C (carbon) in #227, under uniaxial tension along [100], all other stress components relaxed; RPBE; true tensile stress (at 30% tensile strain) 188.9 GPa; true tensile stress (at 32.5% tensile strain) 192.9 GPa; true tensile stress (at 35% tensile strain) 195.2 GPa; true tensile stress (at 37.5% tensile strain) 195.7 GPa; true tensile stress (at 40% tensile strain) 193.3 GPa; true tensile stress (at 42.5% tensile strain) 189.6 GPa
amorphous HfO2 with 6.7 OH per nm², reaction [C6H5N]H* + Hf(OtBu)4 → [C6H5N]Hf(OtBu)3* + tBuOH (Hf(OtBu)4 = tetrakis(tert-butoxo)hafnium) at a full inhibitor layer of aniline (bound by aniline + OH* → C6H6N* + H2O; 4.2 per nm²), 1.19 nm² cell, gas at 10 Pa; transition-state theory on r2SCAN+rVV10 (remark: not checked against measurements; crowded by its periodic images; from a constrained structure, not a true saddle; one patch of a glass that a learned potential made; the products lie above the transition state; with estimated vibrations); log10 of the net rate per site in s⁻¹, ignoring competing reactions (150 °C) -30.6; log10 of the net rate per site in s⁻¹, ignoring competing reactions (250 °C) -26.3; log10 of the net rate per site in s⁻¹, ignoring competing reactions (350 °C) -23.4
a-SiO2 with an OH site density of 4.1 sites/nm², reaction [CH3O3S]* + Ru(tmm)(CO)3 → [CH3O3S]Ru(tmm)(CO)2* + CO (Ru(tmm)(CO)3 = tricarbonyl(trimethylenemethane)ruthenium) at a full inhibitor layer of methanesulfonic acid (bound by MeSO3H + OH* → CH3SO3* + H2O; 3.4 per nm²), 1.45 nm² surface unit cell, gas-phase pressure of 10 Pa; transition-state theory on r2SCAN+rVV10 (remark: not checked against measurements; from a constrained structure, not a true saddle; one patch of a glass that a learned potential made; the slab has a lower form; with estimated vibrations); log10 of the net rate per site in s⁻¹, ignoring competing reactions (150 °C) -23.0; log10 of the net rate per site in s⁻¹, ignoring competing reactions (250 °C) -18.9; log10 of the net rate per site in s⁻¹, ignoring competing reactions (350 °C) -16.1
short-circuited TaC(111)/Al0.67Sc0.33N(0001)/TaC(111) capacitor with a wurtzite film and Ta-terminated electrodes, 8-cation-plane alloy film, zigzag-chain minority-cation order, TaC (rock salt) strained to match, abrupt contacts, single-domain state, planes indexed from the contact P points away from; r2SCAN+rVV10 (remark: not checked against measurements); mean cation Bader charge in cation plane 1 2.19 e; mean cation Bader charge in cation plane 2 2.22 e; mean cation Bader charge in cation plane 3 2.23 e; mean cation Bader charge in cation plane 4 2.23 e; mean cation Bader charge in cation plane 5 2.23 e; mean cation Bader charge in cation plane 6 2.23 e